RPBE on rescaled rev-vdW-DF2 geometries gives H in place of one Si atom 3.5 Å below the Ni-terminated δ-Ni2Si(100) surface (axes b < a < c, H sits at the side of the vacancy, whose formation is included) (remark: the same calculation in rev-vdW-DF2 missed its lab check on pure metals; the clean slab may be magnetic) a substitution energy of H for Si, H from gaseous ½ H2, Si returned to solid Si of 2.03 eV.
RPBE on rescaled rev-vdW-DF2 geometries gives S-for-Ti substitution at one site 0.2 Å below the TiN(100) surface (S relaxes off the site) (remark: the same calculation in rev-vdW-DF2 missed its lab check on pure metals; run without spin, though it may be magnetic; metastable, as the impurity lies over 1 eV lower away from the site) a substitutional formation energy E_f (μ_S from gaseous H2S minus H2, μ_Ti from bulk solid Ti) of 4.78 eV and a segregation energy E_seg with respect to the same type of site at a depth of 4.2 Å (negative if this site is favoured) of -2.91 eV.
rev-vdW-DF2 gives H in place of one Co atom 0.1 Å below the Co/Si-terminated CoSi(100) surface (H sits at the side of the vacancy, whose formation is included) (remark: this method missed its lab check on pure metals; the clean slab may be magnetic) a H-for-Co substitution energy vs. ½ H2(g) and ferromagnetic bulk Co of 0.47 eV.
BEEF-vdW on rescaled rev-vdW-DF2 geometries predicts that Ni_Si in C54-TiSi2(131) (Si/Ti termination, site depth 4.6 Å) (axes a < b < c) (remark: the same calculation in rev-vdW-DF2 missed its lab check on pure metals) has an E_sub (Ni replacing Si, vs. solid Si and FM solid Ni) of 1.13 eV.
r2SCAN+rVV10 on rescaled rev-vdW-DF2 geometries gives H in place of one Mo atom 2.3 Å below the Mo/Si-terminated tetragonal MoSi2(110) surface (H sits at the side of the vacancy, whose formation is included) (remark: the same calculation in rev-vdW-DF2 missed its lab check on pure metals) a substitution energy of H for Mo, H from gaseous ½ H2, Mo returned to solid Mo of 4.26 eV and a segregation energy E_seg with respect to the same type of site at a depth of 4.6 Å (negative if this site is favoured) of -0.35 eV.
RPBE on rescaled rev-vdW-DF2 geometries gives a single Pd-for-Ta substitution 3.3 Å deep in the N-terminated ε-TaN(10-11) slab (remark: the same calculation in rev-vdW-DF2 missed its lab check on pure metals) an energy to replace one tantalum atom with palladium using the elemental solids as reservoirs of 3.45 eV.